{"compound": "clean (100)-oriented TiN surface", "system": "reaction Ru(cymene)(chd) → Ru(cymene)* + chd* (Ru(cymene)(chd) = (1,3-cyclohexadiene)(p-cymene)ruthenium) at a full inhibitor layer of aniline (bound by aniline → C6H6N* + ½ H2; 4.5 per nm²), less one molecule per cell,, 1.78 nm² surface unit cell", "method": "optB88-vdW//r2SCAN+rVV10", "remark": "not checked against measurements; a structure isn't fully relaxed; from a constrained structure, not a true saddle; the inhibitors move aside, over an unknown barrier", "ΔETS (vs. separated reactants) [eV]": 4.49}
{"compound": "clean Ru(0001)", "system": "reaction Ru(tmm)(CO)3 → C7H5O3Ru* + H* (by C-H scission; Ru(tmm)(CO)3 = tricarbonyl(trimethylenemethane)ruthenium) at a full inhibitor layer of CF3C2H4SH (bound by CF3C2H4SH → C3H4SF3* + ½ H2; 5.7 per nm²), 1.57 nm² surface unit cell", "method": "rev-vdW-DF2//r2SCAN+rVV10", "remark": "not checked against measurements; a surface atom is drawn up, over an unknown barrier; from a constrained structure, not a true saddle", "ΔETS (vs. separated reactants) [eV]": 7.48, "reaction barrier from the adsorbed state [eV]": 7.71, "ETS(inhibited) − ETS(uninhibited), each at its best site [eV]": 10.51}
{"compound": "bare W(110)", "system": "reaction [C4H9S]* + Hf(NEtMe)4 → NEtMe* + [C4H9S]Hf(NEtMe)3 (Hf(NEtMe)4 = tetrakis(ethylmethylamido)hafnium) at a full inhibitor layer of butanethiol (bound by BuSH → C4H9S* + ½ H2; 6.1 per nm²), less one molecule per cell,, 1.48 nm² cell", "method": "r2SCAN+rVV10", "remark": "not checked against measurements; from a constrained structure, not a true saddle; the reference layer relaxed to a lower form", "ΔETS (vs. separated reactants) [eV]": 6.92, "reaction barrier from the adsorbed state [eV]": 7.64}
{"compound": "a-SiO2 with a surface OH coverage of 4.1 per nm²", "system": "reaction O-H* + GaCl3 → O-GaCl2* + HCl at a full inhibitor layer of (dimethylamino)trimethylsilane (bound by SiMe3(NMe2) + H* → SiC3H9* + C2H7N; 2.8 per nm²), less one molecule per cell,, 1.45 nm² surface unit cell", "method": "rev-vdW-DF2//r2SCAN+rVV10", "remark": "not checked against measurements; one patch of a glass that a learned potential made; the slab has a lower form", "ΔETS (vs. separated reactants) [eV]": -0.01, "reaction barrier from the adsorbed state [eV]": 0.85, "ETS(inhibited) − ETS(uninhibited), each at its best site [eV]": 0.34, "reaction energy to the adsorbed products, relative to the separated reactants [eV]": -0.37, "E(separated products) − E(separated reactants) [eV]": 0.04}